the reaction MoO2Cl2* → MoOCl2* + O* on Mo(110) precovered with 10.7 Si per nm², 1.12 nm² cell by optB88-vdW//rev-vdW-DF2 (remark: the same calculation in rev-vdW-DF2 missed its lab check on clean surfaces' barriers; an adsorbed state may be short-lived; the barrier may be too high, as the path starts above the reactants' lowest state; the saddle has no imaginary mode on a rigid slab; the surface itself rearranges) -> Ea from the adsorbed reactant 0.61 eV
reaction H2* → 2 H* on Ru(0001) precovered with 0.6 cymene per nm², 1.59 nm² cell, cymene: p-cymene by r2SCAN+rVV10//rev-vdW-DF2 (remark: the same calculation in rev-vdW-DF2 missed its lab check on clean surfaces' barriers; the top lies below the separated reactants or products) -> Ea from the adsorbed reactant -0.01 eV, reverse activation energy relative to the separately adsorbed products 0.66 eV, apparent activation energy relative to the gas-phase reactant -0.65 eV